Calculated properties

When Al on In's site next to Zn on In's site in bixbyite In2O3 (space group Ia-3) (charge 0, spin 1/2, on the In site with 6 O at a mean 2.18 Å and the In site with 6 O at a mean 2.19 Å, about C1 symmetry, nucleus: In with 6 O at 2.13 to 2.35 Å, 2.35 Å from the atom with the most spin) is calculated with HSE06 (remark: a lower, rearranged state exists; the isotropic part lacks core polarization), the Fermi contact hyperfine parameter a of ¹¹⁵In is -39.7 MHz and the ¹¹⁵In anisotropic HF coupling A_aniso (A∥ = A_iso + 2A_aniso) is -2.16 MHz. When In on P's site in zinc-blende InP (space group F-43m) (charge +2, spin 1, about C3v symmetry, nucleus: In with 4 P at 2.54 to 2.57 Å, 6.49 Å from the atom with the most spin, mean of 6 alike) is calculated with PBEsol on HSE06 geometries (remark: the ground state is unsure; the isotropic part lacks core polarization), the Fermi contact hyperfine parameter a of ¹¹⁵In is 26.8 MHz and the ¹¹⁵In anisotropic HF coupling A_aniso (A∥ = A_iso + 2A_aniso) is 3.38 MHz.